* As dangling bond (back-bonded to two Ga and one Al) near the Al$_{2}$O$_{3}$/As-terminated GaAs(001) interface, 1.0 Å into the GaAs from interface 2, the lower As-terminated (001) face of GaAs against Al2O3: HSE06 (remark: one site in one model; shallow levels aren't counted) stable charge state at the VBM of GaAs 1 e, thermodynamically stable charge state at E$_{F}$ = E$_{CBM}$ in GaAs -1 e